When a Ti<sub>5</sub>Sb(010) slab (space group Cmmm) (13.0 Å thick) is calculated with SCAN+rVV10 (remark: doubtful: it includes the strain energy of another functional's geometry), the surface formation energy is 2.42 J/m^2.
When a BiAu<sub>3</sub>Mg<sub>2</sub>(110) slab (space group P4/mmm) (9.4 Å thick) is calculated with r2SCAN+SOC (remark: doubtful: it includes the strain energy of another functional's geometry), the surface formation energy is 0.63 J/m^2.
When an Al<sub>2</sub>Ni(100) slab (space group C2/m) (6.4 Å thick) is calculated with EAM (force field), the surface formation energy is 1.29 J/m^2.
When the (10-11) surface of hcp Ni (space group P63/mmc) (3.7 Å film) is calculated with DFT (PBEsol), the surface formation energy is 2.40 J/m^2. Experiment gives Ni (Fm-3m) a mean surface energy of 2.28 J/m² (crystal-vapor).
We ran DFT (r2SCAN) on the (110) surface of MnP-type PdGe (space group Pnma) (4.5 Å film) and found that its surface formation energy is 1.22 J/m^2.
We ran PET-OMat-S (machine-learned potential) on a Ni<sub>2</sub>Ir<sub>8</sub>V(100) slab (space group C2/m) (6.5 Å thick) and found that its surface formation energy is 2.53 J/m^2.
We ran MACE-MPA-0 (machine-learned potential) on a SrH<sub>2</sub>PbO<sub>2</sub>Br<sub>2</sub>(010) slab (space group Cm) (8.1 Å thick) and found that its surface formation energy is 0.37 J/m^2.
When a PtHf<sub>2</sub>Si<sub>2</sub>(100) slab (space group P4/mbm) (6.3 Å thick) is calculated with DFT (r2SCAN), the surface formation energy is 1.94 J/m^2.
We ran DFT (r2SCAN) on a RhIr<sub>2</sub>Cr(100) slab (space group I4/mmm) (7.5 Å thick) (remark: doubtful: it includes the strain energy of another functional's geometry) and found that its surface formation energy is 2.92 J/m^2.
When a Zn<sub>4</sub>Cu<sub>4</sub>Hf(100) slab (space group I4/mmm) (16.8 Å thick) is calculated with PET-OMat-S (machine-learned potential), the surface formation energy is 1.35 J/m^2.
We ran DFT-LDA on a CdSiN<sub>2</sub>(010) slab (space group Pna2<sub>1</sub>) (6.7 Å thick) and found that its surface formation energy is 2.10 J/m^2.
We ran hybrid DFT (HSE06) on a Ba<sub>2</sub>CN<sub>2</sub>Br<sub>2</sub>(010) slab (space group C2/m) (9.2 Å thick) and found that its surface formation energy is 0.30 J/m^2.
When the (10-10) surface of Sc2HfB6 (space group P6/mmm) (18.8 Å film) is calculated with r2SCAN+SOC (remark: doubtful: it includes the strain energy of another functional's geometry), the surface formation energy is 3.14 J/m^2.
When a CoMn<sub>5</sub>(100) slab (space group Cmmm) (7.0 Å thick) is calculated with SevenNet-l3i5 (machine-learned potential), the surface formation energy is 2.65 J/m^2.
We ran HSE12 on the (10-11) surface of Co2Al3 (space group R-3m) (9.4 Å film) (remark: doubtful: it includes the strain energy of another functional's geometry) and found that its surface formation energy is 1.50 J/m^2.
When an ordered In<sub>0.8</sub>Ga<sub>0.2</sub>As(100) slab (space group I-4) (4.7 Å thick) is calculated with WC (remark: doubtful: it includes the strain energy of another functional's geometry), the surface formation energy is 0.90 J/m^2.
We ran optB86b-vdW on a Bi<sub>2</sub>Se<sub>3</sub>(100) slab (space group P2<sub>1</sub>/m) (7.2 Å thick) (remark: doubtful: it includes the strain energy of another functional's geometry) and found that its surface formation energy is 0.23 J/m^2.
When the (010) surface of Hf3Ti2C2N3 (space group Imm2) (4.5 Å film) is calculated with DFT (r2SCAN), the surface formation energy is 1.77 J/m^2.
We ran DFT-LDA on the (100) surface of CaMgIn (space group P4/nmm) (17.8 Å film) (remark: doubtful: it includes the strain energy of another functional's geometry) and found that its surface formation energy is 0.84 J/m^2.
When a CaBaLi<sub>2</sub>P<sub>2</sub>(11-20) slab (space group P-3m1) (11.0 Å thick) is calculated with SCAN+rVV10 (remark: doubtful: it includes the strain energy of another functional's geometry), the surface formation energy is 0.87 J/m^2.
When a CuCa<sub>2</sub>O<sub>2</sub>Cl<sub>2</sub>(100) slab (space group I4/mmm) (5.7 Å thick) is calculated with MACE-MPA-0 (machine-learned potential), the surface formation energy is 0.89 J/m^2.
We ran DFT (PBEsol) on a VTiMnS<sub>4</sub>(010) slab (space group Cm) (4.9 Å thick) and found that its surface formation energy is 0.87 J/m^2.
We ran optB88-vdW on the (101) surface of BaRuP (space group P4/nmm) (3.7 Å film) (remark: doubtful: it includes the strain energy of another functional's geometry) and found that its surface formation energy is 0.99 J/m^2.
We ran DFT (r2SCAN) on an Al<sub>5</sub>NiCo<sub>4</sub>(110) slab (space group P4/mmm) (4.0 Å thick) and found that its surface formation energy is 2.40 J/m^2.
When the (11-20) surface of ScAl2Si2 (space group P-3m1) (10.3 Å film) is calculated with hybrid DFT (HSE06) (remark: doubtful: it includes the strain energy of another functional's geometry), the surface formation energy is 1.15 J/m^2.
When a Ti<sub>2</sub>NbC<sub>3</sub>(10-10) slab (space group P-3m1) (5.3 Å thick) is calculated with rev-vdW-DF2 (remark: doubtful: it includes the strain energy of another functional's geometry), the surface formation energy is 3.96 J/m^2.
When the (010) surface of Sr2ZnGa2 (space group C2/m) (9.4 Å film) is calculated with HSE12 (remark: doubtful: it includes the strain energy of another functional's geometry), the surface formation energy is 0.74 J/m^2.
We ran r2SCAN+D3(BJ)-ATM+SOC on a BiPdCuSe<sub>3</sub>(001) slab (space group P2<sub>1</sub>2<sub>1</sub>2<sub>1</sub>) (13.3 Å thick) (remark: doubtful: it includes the strain energy of another functional's geometry) and found that its surface formation energy is 0.37 J/m^2.
When a ZrSr<sub>2</sub>O<sub>4</sub>(010) slab (space group Pbam) (10.2 Å thick) is calculated with hybrid DFT (HSE06), the surface formation energy is 1.15 J/m^2.
When the (101) surface of TaNb4Ga3 (space group I4/mcm) (11.3 Å film) is calculated with DFT (r2SCAN), the surface formation energy is 2.29 J/m^2.
When the (0001) surface of AgCu8 (space group R-3) (6.3 Å film) is calculated with DFT (PBEsol), the surface formation energy is 1.68 J/m^2.
When a NiZnYGe<sub>2</sub>(100) slab (space group I-4m2) (6.0 Å thick) is calculated with HISS (remark: doubtful: it includes the strain energy of another functional's geometry), the surface formation energy is 1.52 J/m^2.